When Fe3SnCd2 (space group P4/mmm, no. 123) is calculated with LDA (remark: doubtful: it relaxed to a cell whose proportions differ from the given one's by over 8%), the N(E) within ~0.2 eV of E_F is 1.295 states/eV per atom, the spin polarisation near the Fermi level is -56.75 %, the C11 is 119.4 GPa, the C12 is 116.3 GPa, the C13 is 117.7 GPa and the C33 is 109.3 GPa.
When Mg4Sc5Ni (space group P4/mmm, no. 123) is calculated with vdW-DF-C09, the N(E) within ~0.2 eV of E_F is 0.999 states/eV per atom.
When AgCuSe (space group P63/mmc) is calculated with PBEsol, the N(E) within ~0.2 eV of E_F is 0.042 states/eV per atom, the C11 is 123.3 GPa, the C12 is 138.4 GPa, the C13 is 65.42 GPa, the C33 is 62.81 GPa and the C44 is -2.69 GPa.
We ran HSE06 on Sr2CoGe (space group R3m, no. 160) (+2% uniaxial strain along [0001], other dimensions held) and found that its N(E) within ~0.2 eV of E_F is 0.789 states/eV per atom.
When HfTaZr (space group P4/nmm, no. 129) is calculated with PBEsol, the N(E) within ~0.2 eV of E_F is 1.613 states/eV per atom and the ΔE relative to P3m1 is 15.71 meV per atom.
When Cu5Sn (space group C2/m, no. 12) is calculated with r2SCAN, the N(E) within ~0.2 eV of E_F is 0.256 states/eV per atom.
When Nb2Pt7 (space group C2/m, no. 12) is calculated with PBEsol (remark: doubtful: it relaxed to a cell whose proportions differ from the given one's by over 8%), the N(E) within ~0.2 eV of E_F is 0.808 states/eV per atom.
We ran r2SCAN-L on CoPd5 (space group Cmmm, no. 65) (at 2.5 GPa) and found that its N(E) within ~0.2 eV of E_F is 1.221 states/eV per atom, its spin polarisation near the Fermi level is -54.97 % and its largest single-site spin moment (m_max) is 2.160 μ_B.
We ran vdW-DF-C09 on Ti2VPtN (space group P4/mmm, no. 123) (-0.5% biaxial strain in the (110) plane) and found that its N(E) within ~0.2 eV of E_F is 0.680 states/eV per atom, its strain energy is 0.864 meV per atom and its mean in-plane stress (negative in compression) is -2.244 GPa.
When TiPtAg2 (space group P21/m, no. 11) (on the lattice of TiPtCo2) is calculated with HSE12s, the N(E) within ~0.2 eV of E_F is 0.438 states/eV per atom.
When LaPtGa3 (space group I4mm) (on the lattice of LaNiGa3) is calculated with r2SCAN, the N(E) within ~0.2 eV of E_F is 0.420 states/eV per atom.
We ran HSE06 on Fe2Pt3Mn2 (space group C2/m, no. 12) (remark: not the ground state) and found that its N(E) within ~0.2 eV of E_F is 0.310 states/eV per atom, its spin polarisation near the Fermi level is -28.56 % and its largest single-site spin moment (m_max) is 4.319 μ_B.